compound, space group, case, theory, remark, result
4H-SiC, P63mc, "C on Si's site next to a vacancy of Si, on the hexagonal site of Si and the quasi-cubic site of Si, net spin 2 μB at charge -2 and 1 μB at charge -3", DD-r2SCAN, "the spin is unsure; from an extrapolated curve; such barriers missed their lab check, and real ones can be far lower", "classical barrier to electron trapping by the defect in charge state -2, from configuration-coordinate curves 0.02 eV"
ordered Hf₀.₅Zr₀.₅O₂, "Pc, #7", "tantalum at the hafnium position, net magnetization 0 μB (q = +1), 1 μB (q = 0)", HISS, "such barriers missed their lab check, and real ones can be far lower", "classical barrier to electron trapping by the defect in charge state +1, from configuration-coordinate curves 0.04 eV; Marcus barrier height for electron trapping at the defect with charge +1 0.03 eV"